- HfSc5Ru8In2 (space group P2/m): optB86b-vdW (remark: doubtful: it includes the strain energy of another functional's geometry) formation energy per atom -0.45 eV/atom
- HfCr6P4 (space group P-6m2, #187): DFT (LDA) (remark: doubtful: it includes the strain energy of another functional's geometry) formation energy per atom -0.65 eV/atom
- Ba2AgAuTe2F2 (space group P-4m2, #115): hybrid DFT (HSE06) formation energy per atom -2.10 eV/atom
- UAg2 (space group Cmcm): hybrid DFT (HSE06) formation energy per atom 0.00 eV/atom
- Pt2Ni2CuRu3 (space group I4mm): DFT (LDA) (remark: doubtful: it includes the strain energy of another functional's geometry) formation energy per atom 0.13 eV/atom
- VIr4Fe3 (space group I4/mmm, #139): DFT (r2SCAN) (remark: not the ground state; doubtful) formation energy per atom -0.23 eV/atom
- Mg4BC (space group P-3m1, #164), P-3m1 ordering, 0% unlike pairs: PET-OMat-S (machine-learned potential) formation energy per atom 0.28 eV/atom
- Na2PbBr4 (space group C2/m, #12): PET-MAD-S 1.6 (machine-learned potential) formation energy per atom -1.53 eV/atom
- AgHg2AlS4 (space group I-42m, #121): DFT (r2SCAN) formation energy per atom -0.55 eV/atom
- Fe2Ni12GaGe (space group I4/mmm, #139): DFT-PBEsol formation energy per atom -0.20 eV/atom
- Na3OsS4 (space group I4/mmm, #139): DFT-PBEsol formation energy per atom -0.43 eV/atom
- Cu3TaSe4 (space group I-42m, #121): PET-OMat-S (machine-learned potential) formation energy per atom -0.34 eV/atom